Simulation summary

Compound; Symmetry; Functional; Reflectance difference between polarizations at 633 nm [points]; Imaginary part of the interband dielectric function averaged over 800–2500 nm; Spectrally averaged (700–1350 nm) volume-normalised absorption of a small nanosphere in water [μm² per μm³]; Spectrally averaged (400–700 nm) volume-normalised absorption of a small nanosphere in water [μm² per μm³]
Ca3ErO4; Pm-3m; DFT (r2SCAN); 0; 1.1; 45.8; 18.0